Calculated properties

formula; symmetry; theory; average distance from the Au site to its 4 nearest neighbors [Å]
Ba2Au2Te2Se; C2/m; HSE; 2.903
Ba2Au2HfS5; C2/m; r²SCAN; 2.685
GaHg2AuSe3S; Cm, #8; r²SCAN; 2.685
Au2B2S2TeSe; C2, #5; HSE; 2.674
C14H20AuF12N2O2; P2/c, #13; r²SCAN+D3(BJ); 2.177